DFT results

[r2SCAN] ZnAg2I4 in I-4: magnetization M = 0.00 Bohr magnetons per atom
[r2SCAN] Pd3Ni2 in I4/mmm: magnetization M = 0.57 Bohr magnetons per atom
[r2SCAN+U] VCrAgO4 in P4/nmm: magnetization M = 0.00 Bohr magnetons per atom
[r2SCAN+U] TaTiO3 in Pmn2_1: magnetization M = 0.00 Bohr magnetons per atom
[r2SCAN+rVV10] In2TeSe4 in C2: magnetization M = 0.00 Bohr magnetons per atom
[r2SCAN+U] Ca3Co3Fe2O12 in Ia-3d: magnetization M = 0.25 Bohr magnetons per atom
[r2SCAN+U] MoFeF6 in P4_122: magnetization M = 0.25 Bohr magnetons per atom
[r2SCAN+U] wurtzite MnO in P6_3mc: magnetization M = 0.00 Bohr magnetons per atom
[r2SCAN] HfMgO3 in R-3: magnetization M = 0.00 Bohr magnetons per atom
[r2SCAN] Mg3MoN4 in P-62m (remark: the magnetic order is undecided): magnetization M = 0.01 Bohr magnetons per atom
[r2SCAN] Ru2ZrO5 in C2/c: magnetization M = 0.00 Bohr magnetons per atom
[r2SCAN] BaK7Cs3Sb4 in R3m: magnetization M = 0.00 Bohr magnetons per atom
[PBEsol] V2Nb3Te4 in C2/m (remark: the magnetic order is undecided): magnetization M = 0.00 Bohr magnetons per atom
[PBEsol] Ga2Mn9Ti6Si in P6_322: magnetization M = 0.00 Bohr magnetons per atom
[r2SCAN] Sn2Si in C222_1: magnetization M = 0.00 Bohr magnetons per atom
[r2SCAN] ZrZnO3 in P2_1: magnetization M = 0.00 Bohr magnetons per atom
[r2SCAN+rVV10] AlScNiS4 in P4/nmm: magnetization M = 0.00 Bohr magnetons per atom
[r2SCAN+rVV10] ScZr3N5 in P-1: magnetization M = 0.00 Bohr magnetons per atom
[PBEsol] MgCoAl in Imma (remark: the magnetic order is undecided): magnetization M = 0.00 Bohr magnetons per atom
[r2SCAN+U] MoFeMgO4 in Imma: magnetization M = 0.00 Bohr magnetons per atom
[r2SCAN] AlAgSr in Cmcm: magnetization M = 0.00 Bohr magnetons per atom
[r2SCAN] SnPbMn6 in P-6m2: magnetization M = 1.01 Bohr magnetons per atom
[r2SCAN] MoAu4O4 in I4/mmm: magnetization M = 0.00 Bohr magnetons per atom
[r2SCAN+U] Co2NaF6 in P312: magnetization M = 0.11 Bohr magnetons per atom